Calculated properties

perovskite-type SrTiO3 with 2 Ga on the Ti sublattice and 1 vacancy on the O sublattice per 8 formula units, lowest-energy configuration found, zero stress, space group Pmm2 by r2SCAN+rVV10 (remark: not checked against measurements; its symmetry isn't settled) => largest displacement of O from its ideal site 0.20 Å
Al/Ta co-substituted rutile TiO2 (1 Al and 1 Ta per 8 f.u., each replacing one Ti), lowest-energy arrangement considered, 0% biaxial epitaxial strain, (110) film, space group Cm, No. 8 by r2SCAN+rVV10 (remark: not checked against measurements; for one orientation of the dopants) => largest displacement of O from its ideal site 0.06 Å
perovskite SrTiO3:Hf (1 Hf_Ti per 4 f.u.), (110) layer biaxially strained by -2%, P1 space group by r2SCAN+rVV10 (remark: not checked against measurements; for one orientation of the dopants) => largest displacement of O from its ideal site 0.33 Å
perovskite SrTiO3:Ba (7 Ba_Sr per 8 f.u.), single SQS, zero stress, space group R3m by r2SCAN+rVV10 (remark: not checked against measurements) => largest displacement of O from its ideal site 0.04 Å
perovskite SrTiO3:Cd (1 Cd_Sr per 8 f.u.), sp. gr. C2, zero external stress by r2SCAN+rVV10 (remark: not checked against measurements) => largest displacement of O from its ideal site 0.37 Å
SrTiO3-based perovskite alloy with 1 Nb on the Ti sublattice and 1 N on the O sublattice per 8 formula units, stress-free P1 structure, lowest-energy arrangement identified by r2SCAN+rVV10 (remark: not checked against measurements) => largest displacement of O from its ideal site 0.27 Å, largest displacement of N from its ideal site 0.06 Å
Gd/Ta co-substituted rutile TiO2 (1 Gd and 1 Ta per 8 f.u., each replacing one Ti), stress-free P1 structure, lowest-energy arrangement identified by r2SCAN+rVV10 (remark: not checked against measurements) => largest displacement of O from its ideal site 0.35 Å
perovskite SrTiO3 with 1 Sc for Ti and 1 F for O in 8 formula units, lowest arrangement found, stress-free, space group Cm by r2SCAN+rVV10 (remark: not checked against measurements) => largest displacement of O from its ideal site 0.36 Å, largest displacement of F from its ideal site 0.36 Å
perovskite superlattice with SrTiO3 and BaTiO3 layered parallel to the (111) plane, 3 and 1 cation planes in turn, stress-free, space group Cm by r2SCAN+rVV10 (remark: not checked against measurements) => largest displacement of O from its ideal site 0.04 Å
perovskite SrTiO3:Ge (1 Ge_Ti per 8 f.u.), relaxed to zero stress, R-3 symmetry by r2SCAN+rVV10 (remark: not checked against measurements; its symmetry isn't settled) => largest displacement of O from its ideal site 0.11 Å
Ga-doped SrTiO3 perovskite with 1 Ga on Ti sites and 1 interstitial hydrogen per 8 f.u., lowest in energy of the configurations tested, no applied stress, space group Pm by r2SCAN+rVV10 (remark: not checked against measurements; its symmetry isn't settled) => largest displacement of O from its ideal site 0.33 Å, mean bond length of H 0.970 Å, shortest bond of H 0.970 Å, effective coordination number of H 1
perovskite SrTiO3:Ba (2 Ba_Sr per 8 f.u.), single quasirandom supercell with Cm symmetry at zero stress by r2SCAN+rVV10 (remark: not checked against measurements) => largest displacement of O from its ideal site 0.06 Å
perovskite SrTiO3:Ba (4 Ba_Sr per 8 f.u.), one quasi-random cell, stress-free, space group Cc by r2SCAN+rVV10 (remark: not checked against measurements) => largest displacement of O from its ideal site 0.06 Å
perovskite BaTiO3:Hf (3 Hf_Ti per 8 f.u.), single quasirandom supercell with Cm symmetry at zero stress by r2SCAN+rVV10 (remark: not checked against measurements) => largest displacement of O from its ideal site 0.09 Å
rutile TiO2 with 1 Ba for Ti and 2 Ta for Ti in 16 formula units, lowest arrangement found, stress-free, space group P1 by r2SCAN+rVV10 (remark: not checked against measurements; the rutile cell is partly reconstructed; the rutile cell can't hold a distortion that may lower it) => largest displacement of O from its ideal site 0.61 Å
perovskite SrTiO3:Zn (1 Zn_Sr per 4 f.u.), stress-free, space group Pm by r2SCAN+rVV10 (remark: not checked against measurements) => largest displacement of O from its ideal site 0.58 Å
perovskite SrTiO3:Ca (4 Ca_Sr per 8 f.u.), one quasi-random cell, (001) film clamped to the lattice of SrVO3, space group Pm by r2SCAN+rVV10 (remark: not checked against measurements; for one orientation of the dopants) => largest displacement of O from its ideal site 0.40 Å
perovskite SrTiO3:Ba (1 Ba_Sr per 4 f.u.), (001) film clamped to the lattice of SrMoO3, space group Pmm2 by r2SCAN+rVV10 (remark: not checked against measurements; for one orientation of the dopants) => largest displacement of O from its ideal site 0.04 Å
perovskite SrTiO3:Zr (3 Zr_Ti per 8 f.u.), one quasirandom arrangement, vanishing stress tensor, sp. gr. P1 by r2SCAN+rVV10 (remark: not checked against measurements) => largest displacement of O from its ideal site 0.51 Å
perovskite-type SrHfO3 with 1 Ca on the Hf sublattice and 1 vacancy on the O sublattice per 8 formula units, stress-free P1 structure, lowest-energy arrangement identified by r2SCAN+rVV10 (remark: not checked against measurements) => largest displacement of O from its ideal site 0.59 Å
Ruddlesden-Popper Sr2TiO4 with 1 Ti replaced by Hf per 4 formula units, relaxed to zero stress, P4/m symmetry by r2SCAN+rVV10 (remark: not checked against measurements) => largest displacement of O from its ideal site 0.26 Å
perovskite SrTiO3 with 4 Ba for Sr in 8 formula units, one quasi-random cell, (001) film clamped to the lattice of SrRuO3, space group P42mc by r2SCAN+rVV10 (remark: not checked against measurements; for one orientation of the dopants) => largest displacement of O from its ideal site 0.07 Å
perovskite superlattice with SrTiO3 and BaTiO3 layered parallel to the (001) plane, 1 and 3 cation planes in turn, stress-free, space group Cm by r2SCAN+rVV10 (remark: not checked against measurements) => largest displacement of O from its ideal site 0.10 Å
SrHfO3-based perovskite alloy with 1 Ta on the Hf sublattice and 1 N on the O sublattice per 8 formula units, stress-free P1 structure, lowest-energy arrangement identified by r2SCAN+rVV10 (remark: not checked against measurements) => largest displacement of O from its ideal site 0.45 Å, largest displacement of N from its ideal site 0.29 Å
perovskite SrTiO3:Ca (4 Ca_Sr per 8 f.u.), single quasi-random structure, (110) layer under +2% equibiaxial strain, sp. gr. P1 by r2SCAN+rVV10 (remark: not checked against measurements; for one orientation of the dopants) => largest displacement of O from its ideal site 0.40 Å
Sc/Ta co-substituted rutile TiO2 (1 Sc and 1 Ta per 16 f.u., each replacing one Ti), lowest arrangement found, stress-free, space group Fmm2 by r2SCAN+rVV10 (remark: not checked against measurements; its symmetry isn't settled) => largest displacement of O from its ideal site 0.12 Å
anatase-phase TiO2 in which 2 In and 2 Sb replace Ti atoms in a cell of 8 formula units, stress-free P2221 structure, lowest-energy arrangement identified by r2SCAN+rVV10 (remark: not checked against measurements) => largest displacement of O from its ideal site 0.18 Å
anatase TiO2 with 1 Sc for Ti and 1 V for Ti in 16 formula units, lowest arrangement found, stress-free, space group P1 by r2SCAN+rVV10 (remark: not checked against measurements) => largest displacement of O from its ideal site 0.22 Å
a (001) superlattice of perovskite SrTiO3 and CaTiO3, 1 and 1 cation planes in turn, stress-free, space group Pmc21 by r2SCAN+rVV10 (remark: not checked against measurements) => largest displacement of O from its ideal site 0.38 Å
anatase-phase TiO2 in which 1 Zn and 2 Sb replace Ti atoms in a cell of 8 formula units, stress-free P2 structure, lowest-energy arrangement identified by r2SCAN+rVV10 (remark: not checked against measurements) => largest displacement of O from its ideal site 0.16 Å
anatase-phase TiO2 in which 1 Ca and 2 Ta replace Ti atoms in a cell of 8 formula units, stress-free P1 structure, lowest-energy arrangement identified by r2SCAN+rVV10 (remark: not checked against measurements) => largest displacement of O from its ideal site 0.69 Å
perovskite SrHfO3 with 1 Sc for Hf and 1 F for O in 8 formula units, lowest arrangement found, stress-free, space group P1 by r2SCAN+rVV10 (remark: not checked against measurements) => largest displacement of O from its ideal site 0.48 Å, largest displacement of F from its ideal site 0.46 Å